r2SCAN+rVV10 run on AtSbTe in No. 156 finished: calculated least direct gap = 0.89 eV, calculated band gap with spin-orbit coupling = 0.24 eV, calculated least direct gap with spin-orbit coupling = 0.24 eV
r²SCAN run on NaFeNbS3 in P21/m finished: hole mass (along b) = 0.49 m_e, hole mass (at 4° from [101]) = 7.2 m_e, hole mass (at 16° from [10−1]) = 33 m_e
r2SCAN+U+rVV10 run on Cl₃CrRb in No. 15 finished: effective density of valence states at 300 K = 5.3e+20 per cm³, distance to the next valence band of its spin = 0.00 eV, distance to the valence top of the other spin = 0.07 eV
r²SCAN run on strontium tellurite in No. 14 finished: mean Bader basin volume (Sr) = 17.0 Å³, mean Bader basin volume (Te) = 19.4 Å³, mean Bader basin volume (O) = 16.5 Å³
r²SCAN run on Li₃Mg₂O₆Os in No. 12 finished: mean Bader charge (Li) = 0.91 e, mean Bader charge (Mg) = 1.75 e, mean Bader charge (Os) = 2.24 e, mean Bader charge (O) = -1.41 e
r²SCAN run on CFeRu₂Sc in No. 123 finished: volume = 12.9 Å³ per atom
r²SCAN run on AlBa₂Cu₂F₁₂ in No. 2 finished: electron mass (at 7° from a) = 14 m_e
r²SCAN run on NbPd₇Pt₄ in No. 2 finished: states at Fermi level with spin-orbit coupling = 0.86 per eV per atom
r²SCAN run on TiIrSn in Pnma finished: absorption of a small sphere in water (400 to 700 nm) = 11 μm²/μm³, absorption of a small sphere in water (700 to 1350 nm) = 3.9 μm²/μm³
HSE run on CoI₅K₂ in No. 107 finished: sizes of the largest moments within atomic spheres (Co) = 2.45 μB, sizes of the largest moments within atomic spheres (I) = 0.12 μB
r²SCAN run on Bi₂CrHf₃Zr₃ in No. 189 finished: states at Fermi level with spin-orbit coupling = 0.68 per eV per atom
r²SCAN run on Au₃GaPd₆ in No. 11 finished: mean Bader charge (Pd) = -0.07 e, mean Bader charge (Au) = -0.12 e, mean Bader charge (Ga) = 0.74 e